First-principles data

When an ordered monolayer of the carboxylic acid C12H24O2 (R-COOH → RCOO* + ½ H2, R = undecyl) on (110) face of bare tungsten (4.72 × 10¹⁴ molecules/cm², 1 per cell) is calculated with optB88-vdW on rev-vdW-DF2 geometries (remark: not checked against measurements; noisy by about 0.05 eV), the work function of the bare surface is 5.07 eV.
We ran optB88-vdW on rev-vdW-DF2 geometries on an ordered monolayer of the phosphonic acid C8H19O3P (R-PO(OH)2 → RPO3* + H2, R = octyl) on bare Au(111) (4.58 molecules per nm², 1 per cell) (remark: not checked against measurements; noisy by about 0.05 eV; without the herringbone reconstruction) and found that its work function of the bare surface is 5.46 eV.
When an ordered monolayer of the amine C12H27N (R-NH2 → RNH2*, R = dodecyl) on bare Ru(0001) (3.97 molecules per nm², 1 per cell) is calculated with optB88-vdW on rev-vdW-DF2 geometries (remark: not checked against measurements; noisy by about 0.05 eV), the work function of the bare surface is 5.32 eV.
We ran optB88-vdW on rev-vdW-DF2 geometries on an ordered monolayer of the carboxylic acid C13H26O2 (R-COOH → RCOO* + ½ H2, R = dodecyl) on (110) face of bare molybdenum (3.58 × 10¹⁴ molecules/cm², 1 per cell) (remark: not checked against measurements; noisy by about 0.05 eV) and found that its work function of the bare surface is 4.85 eV.
When an ordered monolayer of the thiol C12H10S (R-SH → RS* + ½ H2, R = biphenyl-4-yl) on (111) face of bare copper (5.21 × 10¹⁴ molecules/cm², 2 per cell) is calculated with rev-vdW-DF2 (remark: not checked against measurements), the work function of the bare surface is 5.08 eV.